Computed values

r2SCAN predicts that Na2Cu(CO3)(PO4) [P21/m] has a magnitude of e²qQ/h at the Cu site of 22.4 MHz, a highest ν_NQR(Cu) of 11.6 MHz, a Vzz(C) of 2.93 ×10²¹ V/m², an EFG asymmetry parameter η at the C site of 0.34, a Vzz(P) of 0.49 ×10²¹ V/m² and an EFG asymmetry parameter η at the P site of 0.12.
r2SCAN+rVV10 gives CaCl9Cs3Ge2 [P-3m1, #164] a magnitude of e²qQ/h at the Ge site of 0.525 MHz and a highest ν_NQR(Ge) of 0.087 MHz.